{"formula": "orthorhombic Ba1 Bi2 Hg1 K2", "sg": "Pmc21, #26", "xc": "HSE", "calculated band gap with spin-orbit coupling [eV]": 0.00}
{"formula": "trigonal Hg1 Nb2 Te4", "sg": "P3m1, #156", "xc": "r2SCAN+rVV10", "calculated band gap with spin-orbit coupling [eV]": 0.00}
{"formula": "CaMg5Au2", "sg": "Immm", "xc": "r²SCAN", "calculated band gap with spin-orbit coupling [eV]": 0.00}
{"formula": "monoclinic Au7 Ca3 Si2", "sg": "P2/m, #10", "xc": "r²SCAN", "calculated band gap with spin-orbit coupling [eV]": 0.00}
{"formula": "Heusler Rh2MnSn", "sg": "Fm-3m, #225", "xc": "r²SCAN", "calculated band gap with spin-orbit coupling [eV]": 0.00}
{"formula": "tetragonal La1 Na1 Nb4 O12", "sg": "I4/mmm, #139", "xc": "HSE", "calculated band gap with spin-orbit coupling [eV]": 2.83}
{"formula": "orthorhombic Nb1 Te3", "sg": "Cmcm, #63", "xc": "HSE", "calculated band gap with spin-orbit coupling [eV]": 0.00}
{"formula": "monoclinic As2 Pd8 Te1", "sg": "C2/m, #12", "xc": "HSE", "calculated band gap with spin-orbit coupling [eV]": 0.00}
{"formula": "trigonal Au2 Pt1 Sb6", "sg": "P-31m, #162", "xc": "r2SCAN+rVV10", "calculated band gap with spin-orbit coupling [eV]": 0.00}
{"formula": "NbSbSe4", "sg": "C2/m", "xc": "r2SCAN+rVV10", "calculated band gap with spin-orbit coupling [eV]": 0.00}
{"formula": "tetragonal Au1 Ru2 Zn9", "sg": "P4/mmm, #123", "xc": "r²SCAN", "calculated band gap with spin-orbit coupling [eV]": 0.00}
{"formula": "NaMgHg2F8", "sg": "C2/m", "xc": "r²SCAN", "calculated band gap with spin-orbit coupling [eV]": 0.00}